Relaxed structures from a DFT study of interstitial Li at the 30° Shockley partial in Si (Fd-3m)

They can include metastable forms and reference structures, such as a clean host or a free molecule. Learned potentials proposed many of the starting structures, and made any amorphous part.

The defect in the dipole's cell (LiSi576, net moment 0.3 μB), relaxed in r2SCAN:
577
Lattice="20.5541 -18.8822 0.9265 19.5229 18.8822 -0.7957 0 0 15.3992" pbc="T T T"
Si 11.994 9.025 -0.319
Si 27.567 9.825 -0.266
Si 16.5 5.887 -0.154
Si 25.38 6.672 -0.18
Si 25.361 9.021 -0.187
Si 14.233 9.806 -0.204
Si 14.261 12.173 -0.182
Si 21.016 2.74 -0.051
Si 16.551 3.531 -0.087
Si 23.223 3.531 -0.078
Si 23.171 5.883 -0.13
Si 18.725 6.666 -0.126
Si 18.707 9.022 -0.141
Si 20.93 9.805 -0.136
Si 20.94 12.162 -0.106
Si 16.503 12.949 -0.116
Si 23.159 12.948 -0.132
Si 23.194 15.305 -0.065
Si 16.562 15.308 -0.041
Si 18.803 16.105 -0.017
Si 12.381 -0.411 0.142
Si 18.916 -0.398 0.08
Si 14.553 0.389 0.069
Si 21.12 0.387 0.058
Si 12.424 -2.778 0.267
Si 25.755 -2.75 0.258
Si 28.086 -6.665 0.403
Si 10.289 -6.034 0.436
Si 10.285 -3.725 0.437
Si 30.329 -5.86 0.501
Si 30.325 -3.467 0.451
Si 8.049 -6.726 0.555
Si 5.878 -2.774 0.671
Si 32.617 -2.733 0.829
Si 5.952 -0.393 0.85
Si 3.787 0.409 0.942
Si 39.551 -0.409 1.068
Si 37.361 0.401 1.12
Si 4.065 2.764 1.164
Si 6.334 3.529 1.244
Si 32.884 -0.377 1.319
Si 6.379 5.893 1.32
Si 33.119 3.613 1.433
Si 33.136 5.953 1.48
Si 8.629 6.646 1.519
Si 28.7 6.717 1.607
Si 28.689 9.056 1.63
Si 10.878 9.835 1.58
Si 9.187 -0.624 1.718
Si 10.951 2.693 1.68
Si 30.912 2.88 1.651
Si 13.136 5.877 1.68
Si 26.504 5.898 1.731
Si 15.358 9.028 1.735
Si 24.253 9.8 1.748
Si 24.346 2.745 1.845
Si 13.175 3.515 1.761
Si 26.543 3.544 1.78
Si 19.842 5.88 1.807
Si 15.367 6.666 1.756
Si 22.059 6.664 1.797
Si 22.037 9.016 1.785
Si 17.59 9.807 1.781
Si 24.254 12.148 1.774
Si 17.608 12.166 1.812
Si 19.837 12.952 1.828
Si 28.835 -0.379 1.942
Si 24.475 0.393 1.937
Si 17.679 2.743 1.86
Si 19.896 3.526 1.864
Si 19.888 15.309 1.901
Si 22.113 16.107 1.884
Si 15.599 -0.4 2.042
Si 22.271 -0.402 1.974
Si 11.247 0.368 2.039
Si 17.805 0.391 2.003
Si 17.966 -16.112 2.095
Si 20.192 -15.318 2.079
Si 20.18 -3.536 2.114
Si 15.729 -2.753 2.13
Si 22.398 -2.754 2.12
Si 20.242 -12.96 2.151
Si 15.825 -12.154 2.205
Si 22.472 -12.178 2.168
Si 15.824 -9.805 2.23
Si 22.489 -9.818 2.198
Si 18.04 -9.024 2.194
Si 24.723 -9.042 2.246
Si 18.017 -6.672 2.181
Si 24.711 -6.68 2.224
Si 13.572 -5.904 2.244
Si 20.235 -5.89 2.171
Si 13.53 -3.551 2.194
Si 26.9 -3.532 2.22
Si 11.388 -9.063 2.349
Si 26.944 -5.894 2.303
Si 9.171 -2.883 2.329
Si 29.126 -2.71 2.307
Si 30.911 0.624 2.283
Si 29.202 -9.855 2.403
Si 11.376 -6.725 2.372
Si 31.452 -6.666 2.467
Si 6.943 -5.956 2.5
Si 6.962 -3.618 2.547
Si 33.701 -5.912 2.66
Si 7.256 0.365 2.699
Si 33.751 -3.547 2.752
Si 36.017 -2.775 2.818
Si 2.716 -0.407 2.86
Si 0.525 0.4 2.913
Si 36.3 -0.421 3.042
Si 34.147 0.402 3.177
Si 7.479 2.705 3.152
Si 34.204 2.782 3.314
Si 32.029 6.72 3.425
Si 9.749 3.432 3.537
Si 29.79 3.718 3.541
Si 9.754 5.823 3.477
Si 29.79 6.027 3.542
Si 11.993 9.026 3.533
Si 11.989 6.646 3.578
Si 14.231 9.811 3.648
Si 27.582 9.81 3.583
Si 14.318 2.735 3.727
Si 27.65 2.777 3.706
Si 16.494 5.883 3.697
Si 23.181 5.883 3.718
Si 18.72 6.664 3.724
Si 25.392 6.674 3.666
Si 18.706 9.021 3.708
Si 25.368 9.024 3.661
Si 20.93 9.807 3.713
Si 14.254 12.181 3.675
Si 20.945 12.164 3.741
Si 16.496 12.952 3.74
Si 23.167 12.951 3.715
Si 27.696 0.412 3.837
Si 21.025 2.741 3.797
Si 16.543 3.525 3.765
Si 23.232 3.529 3.77
Si 16.549 15.311 3.82
Si 23.215 15.308 3.78
Si 18.789 16.106 3.84
Si 18.957 -0.396 3.918
Si 25.526 -0.401 3.904
Si 14.442 0.386 3.95
Si 21.161 0.389 3.897
Si 21.276 -16.115 3.997
Si 16.891 -15.308 4.046
Si 23.519 -15.322 4.022
Si 19.059 -2.749 4.029
Si 12.229 -0.428 4.048
Si 16.921 -12.952 4.113
Si 23.578 -12.962 4.097
Si 19.141 -12.169 4.086
Si 19.148 -9.813 4.115
Si 21.372 -9.032 4.12
Si 21.352 -6.676 4.105
Si 16.905 -5.89 4.107
Si 23.579 -5.899 4.133
Si 16.851 -3.538 4.054
Si 23.527 -3.543 4.066
Si 12.418 -2.774 4.124
Si 25.748 -2.747 4.108
Si 25.821 -12.189 4.162
Si 12.51 -9.831 4.245
Si 25.846 -9.822 4.185
Si 14.715 -9.026 4.165
Si 14.695 -6.677 4.157
Si 28.086 -9.043 4.301
Si 28.092 -6.664 4.253
Si 10.245 -5.913 4.293
Si 10.227 -3.552 4.301
Si 30.344 -3.459 4.291
Si 8.047 -6.725 4.407
Si 30.33 -5.847 4.352
Si 5.918 -2.792 4.514
Si 6.131 -0.43 4.637
Si 32.627 -2.739 4.665
Si 3.923 0.391 4.746
Si 30.937 0.607 4.74
Si 32.984 -0.411 5.046
Si 39.495 -0.409 4.959
Si 37.304 0.398 5.028
Si 4.084 2.755 5.003
Si 6.348 3.518 5.078
Si 6.387 5.886 5.161
Si 33.132 3.619 5.26
Si 33.141 5.957 5.327
Si 30.933 2.867 5.372
Si 8.633 6.644 5.364
Si 10.876 9.838 5.431
Si 10.923 2.68 5.545
Si 13.127 5.867 5.533
Si 28.697 6.722 5.505
Si 28.689 9.06 5.504
Si 13.159 3.5 5.616
Si 26.537 3.55 5.632
Si 26.499 5.902 5.589
Si 15.361 6.66 5.606
Si 22.06 6.664 5.641
Si 15.356 9.023 5.583
Si 22.037 9.016 5.633
Si 17.589 9.803 5.63
Si 24.252 9.798 5.596
Si 24.25 12.146 5.628
Si 28.981 -0.365 5.686
Si 17.683 2.744 5.706
Si 24.341 2.746 5.703
Si 19.899 3.527 5.71
Si 19.844 5.881 5.654
Si 17.612 12.162 5.659
Si 19.841 12.951 5.675
Si 19.895 15.308 5.744
Si 22.123 16.107 5.724
Si 15.633 -0.4 5.847
Si 17.829 0.393 5.824
Si 24.446 0.393 5.826
Si 20.185 -15.317 5.937
Si 22.25 -0.403 5.85
Si 17.957 -16.114 5.958
Si 20.238 -12.959 6.005
Si 22.468 -12.173 6.022
Si 22.489 -9.814 6.049
Si 18.041 -9.023 6.045
Si 18.016 -6.671 6.035
Si 20.233 -5.891 6.024
Si 13.536 -3.554 6.042
Si 20.178 -3.536 5.966
Si 15.734 -2.753 5.972
Si 22.395 -2.754 5.972
Si 11.092 0.349 5.988
Si 15.829 -12.151 6.052
Si 15.825 -9.803 6.081
Si 24.724 -9.036 6.097
Si 24.716 -6.673 6.073
Si 13.577 -5.907 6.086
Si 26.95 -5.883 6.148
Si 26.917 -3.516 6.065
Si 29.152 -2.695 6.136
Si 11.388 -9.065 6.174
Si 11.38 -6.729 6.173
Si 29.203 -9.856 6.251
Si 31.446 -6.662 6.318
Si 9.144 -2.872 6.306
Si 6.936 -5.959 6.354
Si 6.944 -3.622 6.425
Si 33.691 -5.903 6.52
Si 33.734 -3.536 6.605
Si 35.995 -2.767 6.678
Si 2.777 -0.406 6.658
Si 0.584 0.399 6.725
Si 7.091 0.393 6.652
Si 36.155 -0.403 6.936
Si 9.143 -0.62 6.962
Si 7.45 2.723 7.022
Si 33.95 0.424 7.054
Si 34.16 2.786 7.169
Si 9.747 5.828 7.33
Si 32.03 6.721 7.274
Si 9.734 3.441 7.393
Si 29.847 3.546 7.378
Si 29.832 5.908 7.385
Si 11.985 6.647 7.429
Si 11.993 9.026 7.381
Si 27.567 9.825 7.433
Si 27.656 2.769 7.548
Si 16.5 5.887 7.545
Si 25.38 6.674 7.517
Si 25.361 9.022 7.512
Si 14.233 9.807 7.496
Si 14.26 12.174 7.518
Si 27.839 0.423 7.62
Si 14.331 2.735 7.573
Si 21.016 2.74 7.648
Si 16.551 3.531 7.612
Si 23.223 3.532 7.62
Si 23.171 5.884 7.569
Si 18.725 6.666 7.573
Si 18.707 9.022 7.559
Si 20.93 9.805 7.563
Si 20.94 12.162 7.593
Si 23.159 12.948 7.567
Si 16.501 12.951 7.584
Si 23.194 15.305 7.634
Si 25.63 -0.398 7.724
Si 16.56 15.31 7.659
Si 18.801 16.106 7.684
Si 21.29 -16.115 7.841
Si 12.381 -0.411 7.841
Si 18.916 -0.398 7.779
Si 14.553 0.389 7.769
Si 21.121 0.387 7.756
Si 16.863 -15.315 7.9
Si 23.531 -15.324 7.863
Si 23.583 -12.964 7.94
Si 19.134 -12.172 7.938
Si 16.844 -3.536 7.906
Si 23.533 -3.537 7.913
Si 19.052 -2.75 7.88
Si 16.911 -12.957 7.965
Si 25.826 -12.195 8.006
Si 19.147 -9.815 7.965
Si 25.847 -9.826 8.031
Si 14.709 -9.03 8.016
Si 21.372 -9.032 7.97
Si 14.684 -6.681 8.01
Si 21.357 -6.675 7.954
Si 16.895 -5.89 7.959
Si 23.583 -5.895 7.982
Si 12.425 -2.778 7.967
Si 25.759 -2.746 7.952
Si 12.495 -9.815 8.096
Si 28.086 -9.044 8.148
Si 28.088 -6.664 8.102
Si 10.289 -6.033 8.136
Si 10.286 -3.725 8.137
Si 30.327 -3.449 8.142
Si 30.323 -5.84 8.203
Si 8.049 -6.725 8.255
Si 5.878 -2.774 8.371
Si 32.597 -2.721 8.527
Si 5.952 -0.393 8.549
Si 3.788 0.409 8.642
Si 39.549 -0.409 8.77
Si 37.357 0.398 8.823
Si 4.065 2.764 8.863
Si 6.334 3.529 8.944
Si 32.821 -0.382 8.986
Si 6.379 5.893 9.019
Si 33.115 3.611 9.134
Si 33.135 5.95 9.18
Si 8.628 6.646 9.218
Si 28.699 6.719 9.305
Si 28.689 9.057 9.33
Si 10.877 9.837 9.279
Si 9.187 -0.624 9.417
Si 10.951 2.693 9.379
Si 30.907 2.876 9.351
Si 13.137 5.877 9.378
Si 26.502 5.903 9.43
Si 15.358 9.027 9.433
Si 24.253 9.8 9.447
Si 24.344 2.747 9.544
Si 13.175 3.515 9.461
Si 26.539 3.552 9.473
Si 19.842 5.88 9.506
Si 15.368 6.666 9.455
Si 22.059 6.664 9.496
Si 22.037 9.016 9.484
Si 17.59 9.807 9.481
Si 24.254 12.148 9.474
Si 17.609 12.166 9.51
Si 19.838 12.952 9.527
Si 28.828 -0.385 9.62
Si 24.472 0.394 9.628
Si 17.679 2.743 9.559
Si 19.896 3.526 9.563
Si 19.888 15.309 9.6
Si 22.113 16.106 9.583
Si 15.6 -0.4 9.742
Si 22.269 -0.402 9.673
Si 11.248 0.368 9.738
Si 17.805 0.392 9.702
Si 17.965 -16.115 9.796
Si 20.191 -15.319 9.779
Si 20.18 -3.536 9.813
Si 15.729 -2.753 9.83
Si 22.398 -2.753 9.817
Si 20.241 -12.961 9.851
Si 15.823 -12.155 9.905
Si 22.471 -12.179 9.868
Si 15.824 -9.806 9.93
Si 22.488 -9.819 9.897
Si 18.04 -9.024 9.893
Si 24.721 -9.042 9.945
Si 18.017 -6.672 9.881
Si 24.709 -6.681 9.923
Si 13.572 -5.904 9.944
Si 20.235 -5.89 9.871
Si 13.53 -3.551 9.893
Si 26.901 -3.532 9.917
Si 30.884 0.609 9.943
Si 11.388 -9.062 10.049
Si 26.941 -5.893 10
Si 9.171 -2.883 10.028
Si 29.124 -2.71 9.997
Si 29.202 -9.855 10.101
Si 11.376 -6.724 10.072
Si 31.451 -6.663 10.16
Si 6.943 -5.957 10.199
Si 6.962 -3.618 10.246
Si 33.699 -5.91 10.36
Si 33.746 -3.545 10.432
Si 7.256 0.365 10.398
Si 36.013 -2.775 10.517
Si 2.717 -0.407 10.56
Si 0.526 0.399 10.612
Si 36.284 -0.42 10.742
Si 34.119 0.388 10.836
Si 7.479 2.705 10.852
Si 34.199 2.768 11.01
Si 32.028 6.72 11.123
Si 9.749 3.432 11.236
Si 29.788 3.722 11.238
Si 9.754 5.823 11.176
Si 29.788 6.03 11.241
Si 11.994 9.026 11.23
Si 11.989 6.646 11.277
Si 14.232 9.809 11.347
Si 27.581 9.81 11.283
Si 14.318 2.735 11.427
Si 27.644 2.791 11.401
Si 16.495 5.883 11.397
Si 23.181 5.883 11.417
Si 18.721 6.664 11.423
Si 25.391 6.676 11.366
Si 18.706 9.021 11.408
Si 25.367 9.025 11.361
Si 20.93 9.806 11.412
Si 14.256 12.178 11.37
Si 20.946 12.164 11.441
Si 16.497 12.951 11.438
Si 23.168 12.95 11.415
Si 27.668 0.428 11.484
Si 21.024 2.742 11.496
Si 16.543 3.525 11.464
Si 23.231 3.53 11.469
Si 16.55 15.31 11.515
Si 23.215 15.308 11.479
Si 18.789 16.105 11.539
Si 18.957 -0.396 11.619
Si 25.51 -0.401 11.602
Si 14.442 0.386 11.649
Si 21.161 0.39 11.596
Si 21.276 -16.115 11.696
Si 16.885 -15.312 11.745
Si 23.519 -15.322 11.722
Si 19.06 -2.749 11.728
Si 12.229 -0.428 11.747
Si 16.918 -12.956 11.812
Si 23.577 -12.963 11.796
Si 19.139 -12.171 11.785
Si 19.147 -9.814 11.815
Si 21.372 -9.033 11.819
Si 21.352 -6.677 11.804
Si 16.905 -5.89 11.807
Si 23.578 -5.899 11.832
Si 16.852 -3.538 11.754
Si 23.524 -3.543 11.765
Si 12.418 -2.774 11.824
Si 25.745 -2.746 11.803
Si 25.82 -12.189 11.862
Si 12.51 -9.831 11.944
Si 25.845 -9.822 11.883
Si 14.715 -9.026 11.865
Si 14.695 -6.677 11.857
Si 28.091 -6.665 11.949
Si 28.086 -9.044 11.999
Si 10.245 -5.913 11.993
Si 30.33 -5.85 12.048
Si 10.226 -3.552 12.001
Si 30.346 -3.463 11.979
Si 8.047 -6.725 12.107
Si 5.918 -2.793 12.213
Si 6.132 -0.431 12.337
Si 32.629 -2.743 12.356
Si 3.924 0.391 12.445
Si 30.912 0.613 12.404
Si 32.973 -0.409 12.733
Si 39.494 -0.409 12.657
Si 37.302 0.398 12.72
Si 4.084 2.755 12.703
Si 6.348 3.518 12.777
Si 6.387 5.886 12.86
Si 33.129 3.612 12.953
Si 33.139 5.951 13.025
Si 30.926 2.865 13.07
Si 8.634 6.643 13.063
Si 10.877 9.834 13.129
Si 10.923 2.679 13.244
Si 13.127 5.867 13.232
Si 28.696 6.722 13.204
Si 28.688 9.059 13.204
Si 28.915 -0.367 13.337
Si 13.159 3.5 13.315
Si 26.534 3.552 13.332
Si 26.498 5.904 13.289
Si 15.361 6.659 13.306
Si 22.06 6.664 13.342
Si 15.356 9.022 13.282
Si 22.037 9.016 13.333
Si 17.59 9.803 13.33
Si 24.252 9.797 13.297
Si 24.25 12.145 13.328
Si 17.683 2.745 13.406
Si 24.339 2.747 13.403
Si 19.899 3.527 13.41
Si 19.844 5.881 13.353
Si 17.612 12.162 13.357
Si 19.842 12.95 13.374
Si 19.895 15.308 13.443
Si 22.123 16.107 13.423
Si 15.633 -0.4 13.547
Si 17.829 0.393 13.524
Si 24.443 0.395 13.528
Si 20.184 -15.317 13.636
Si 22.248 -0.403 13.552
Si 17.956 -16.115 13.655
Si 20.237 -12.959 13.704
Si 15.827 -12.153 13.75
Si 22.468 -12.173 13.721
Si 22.489 -9.814 13.748
Si 18.04 -9.024 13.745
Si 18.015 -6.672 13.735
Si 20.233 -5.891 13.723
Si 13.536 -3.554 13.742
Si 20.177 -3.537 13.666
Si 15.734 -2.753 13.671
Si 22.394 -2.754 13.672
Si 11.092 0.348 13.688
Si 15.824 -9.804 13.78
Si 24.724 -9.036 13.796
Si 24.715 -6.673 13.772
Si 13.577 -5.907 13.786
Si 26.952 -5.887 13.847
Si 26.902 -3.52 13.766
Si 29.141 -2.708 13.819
Si 29.203 -9.857 13.949
Si 11.388 -9.066 13.874
Si 11.38 -6.729 13.872
Si 31.45 -6.667 14.01
Si 9.144 -2.873 14.006
Si 6.936 -5.96 14.054
Si 6.944 -3.622 14.125
Si 33.695 -5.909 14.217
Si 33.739 -3.541 14.295
Si 35.999 -2.771 14.376
Si 2.777 -0.406 14.357
Si 0.585 0.399 14.422
Si 7.091 0.393 14.352
Si 36.162 -0.407 14.631
Si 9.143 -0.62 14.662
Si 33.958 0.425 14.743
Si 7.45 2.723 14.722
Si 34.161 2.789 14.865
Si 9.747 5.828 15.03
Si 32.031 6.718 14.972
Si 9.734 3.441 15.093
Si 29.848 3.544 15.077
Si 29.832 5.908 15.085
Si 11.986 6.646 15.128
Li 30.774 -0.671 15.151
Si 27.656 2.77 15.247
Si 27.83 0.422 15.324
Si 14.331 2.735 15.273
Si 25.622 -0.404 15.428
Si 21.291 -16.115 15.539
Si 16.865 -15.314 15.598
Si 23.531 -15.323 15.562
Si 23.584 -12.964 15.639
Si 19.134 -12.172 15.637
Si 16.843 -3.536 15.606
Si 23.529 -3.539 15.614
Si 19.052 -2.75 15.58
Si 16.91 -12.956 15.663
Si 25.827 -12.195 15.706
Si 19.147 -9.815 15.665
Si 25.848 -9.825 15.731
Si 14.708 -9.031 15.715
Si 21.372 -9.032 15.67
Si 14.684 -6.681 15.709
Si 21.356 -6.675 15.654
Si 16.895 -5.89 15.658
Si 23.583 -5.896 15.682
Si 12.494 -9.817 15.795
Si 28.088 -9.045 15.848
